## monoclinic HfO2(001) hydroxylated to 7.6 bridged OH groups/nm², surface Hf atom (bonded to 6 O, and to N of the adsorbate; 0.9 Å below the adsorbate-free surface's top heavy atom) beside the adsorbed product of the step O-H* + Ta(NtBu)(NEt2)3 → O-Ta(NtBu)(NEt2)2* + HNEt2, adsorption density 0.95 nm⁻²
HSE06 ΔSCF on r2SCAN+rVV10 geometries results
remark: its lab check passed, but had no case like this; its calibration, in a metal, may not carry over; the product may have lower forms; less sure for a transition metal in a compound
core-level Hf 4f7/2 binding energy (from the vacuum level of the adsorbate-free surface, calibrated to one measured line): 21.35 eV